Computed values

KPt3Ga4 (P4/mmm) (face: (0 0 1)) was studied in r²SCAN+rVV10, where its relative area of the {001} form in the equilibrium morphology equals 17 %.

Within r²SCAN, Mg4N4OU (I4/m) (face: (0 0 1)) is found to have a relative area of the {001} form in the equilibrium morphology of 45 %.

Within r²SCAN, Lu2VN2S2 (I41/acd) (face: (0 0 1)) is found to have a relative area of the {001} form in the equilibrium morphology of 66 %.